Within r2SCAN, Mo3ZrN6 (space group P63/mcm) is found to have a net magnetic moment of 0.00 μB per atom. Ni3U3Sb4 (space group I-43d) was studied in r2SCAN+rVV10, where its volume equals 20.7 Å³ per atom. the Hf2MgN3 (130) surface (space group Immm) was studied in r2SCAN, where its work function equals 1.92 eV. Within HSE06, Bi8La6O21 (space group C2/m) is found to have a computed least direct gap of 3.34 eV. Within r2SCAN+U+rVV10, Co2TcO7H3 (space group P21/m) is found to have a volume of 12.1 Å³ per atom. Within r2SCAN, the (20-1) surface of Be2B2PN5 (space group C2) is found to have an ionization potential of 5.69 eV. Within r2SCAN, SnSc2Nd2SiO (space group C2/m) (remark: 4f moments left out) is found to have a largest atomic moment of 0.20 μB, a magnetisation of 0.12 T, a size of the spin polarisation at Fermi level of 6 % and a lead of parallel spins over the best other order of 6 meV per magnetic atom. Within r2SCANh, Ga28As6P21N (space group R3) is found to have a computed band gap of 1.92 eV. Fe2ScGe (space group I4/mmm) was studied in r2SCAN, where its computed band gap equals 0.00 eV. CsNaMg8Sb2Te6 (space group P-3m1) was studied in optB86b-vdW, where its volume equals 33.3 Å³ per atom. PbTiO4 (space group P21/c) was studied in HSE06, where its computed band gap equals 2.27 eV. AcB6 (space group Cmmm) was studied in r2SCAN, where its density equals 4.93 g/cm³, its energy above competing phases equals 760 meV/atom, its cohesive energy equals 5.66 eV/atom and its states at Fermi level equals 0.25 per eV per atom. Experiment gives Hf (Im-3m) a work function of 3.53 eV (above the allotropic transition point). Within r2SCAN, the (211) surface of Hf (space group Im-3m) is found to have a work function of 3.72 eV. Within r2SCAN+rVV10, the (001) surface of Sr4Sb2Te (space group I-42d) is found to have a surface energy of 0.75 J/m². AuNiFe7B8 (space group Pmmn) was studied in r2SCAN, where its volume equals 8.6 Å³ per atom. the WAlO4 (110) surface (space group P21/c) was studied in r2SCAN+U, where its surface energy equals 1.18 J/m².